Within GGA-PBEsol, HfW2TiO8 (Cmmm) is found to have an elastic Debye temperature of 516.5 K.